[r²SCAN+rVV10] UReO6 [No. 148] (remark: the magnetic order is undecided): maximum on-site magnetic moment = 0.41 μ_B, volume magnetization μ0M = 0.10 T, absolute DOS spin polarization at EF = 100 %, E(lowest non-FM order) − E(FM) = 5 meV per magnetic atom
[r²SCAN] Cu2RhTiO6 [No. 2] (remark: the magnetic order is undecided): maximum on-site magnetic moment = 0.52 μ_B, volume magnetization μ0M = 0.11 T, absolute DOS spin polarization at EF = 100 %, E(lowest non-FM order) − E(FM) = 1 meV per magnetic atom